{"compound": "Al7NSb6", "space_group": "I-4m2, tetragonal", "method": "PET-OMat-S (machine-learned potential)", "lowest optical phonon frequency at Γ (imaginary shown as negative) [cm^-1]": -148.4}
{"compound": "ordered Zr0.2Ti0.8Se2", "space_group": "P-3m1, trigonal", "method": "r²SCAN+D3(BJ)", "remark": "doubtful: two programs disagree under rVV10", "unit cell dimension c [Å]": 30.26}
{"compound": "arsenic trioxide", "space_group": "R3m, rhombohedral", "method": "HSE06+BSE", "refractive index at λ = 589 nm from the Bethe–Salpeter equation": 2.023, "experimental value": "As2O3 (claudetite): refractive index = 1.92 (at 589 nm, anisotropic crystal)"}
{"compound": "Co4Ni3Pt", "space_group": "Pmm2, orthorhombic", "system": "(010) biaxial strain, ε = +1%", "method": "PET-OMat-S (machine-learned potential)", "strain energy per atom [meV atom⁻¹]": 1.790, "half-trace of the in-plane stress tensor (compression negative) [GPa]": 2.434}
{"compound": "PtS6SnV", "space_group": "Cm, monoclinic", "method": "OFR2", "magnetization M [μB per atom]": 0.1}
{"compound": "Co3Si", "space_group": "P63/mmc, hexagonal", "system": "uniaxially strained by +2% along [0001]", "method": "DFT-r2SCAN", "density of states within about 0.2 eV of the Fermi energy [states/eV per atom]": 0.919, "strain energy per atom [meV atom⁻¹]": 5.719, "longitudinal stress in uniaxial tension (+) or compression (−) [GPa]": 8.808}
{"compound": "Al8W", "space_group": "I4/mmm, tetragonal", "method": "DFT-PBEsol", "density of states within about 0.2 eV of the Fermi energy [states/eV per atom]": 0.490}
{"compound": "titanium dioxide(B)", "space_group": "C2/m, monoclinic", "system": "uniaxially strained by -0.5% along [100]", "method": "MS0", "calculated minimum direct energy gap [eV]": 3.528, "experimental value": "unstrained TiO2 (anatase, I41/amd): smallest direct gap = 3.5 eV"}
{"compound": "ordered MoS0.5Se1.5", "space_group": "Pmm2, orthorhombic", "method": "EV93", "calculated minimum direct energy gap [eV]": 0.978}
{"compound": "SrLaBiZrO6", "space_group": "R3", "method": "mBJ", "median energy of optical transitions [eV]": 8.320}
{"compound": "Au5CoNi2", "space_group": "I4/mmm", "method": "DFT (LDA)", "density of states within about 0.2 eV of the Fermi energy [states/eV per atom]": 1.143, "spin polarization ratio near the Fermi energy [%]": -70.28, "max. atomic spin moment m_s [Bohr magnetons]": 1.803}
{"compound": "GeHf2O8Ti", "space_group": "Cmmm, orthorhombic", "method": "vdW-DF", "calculated minimum direct energy gap [eV]": 1.424}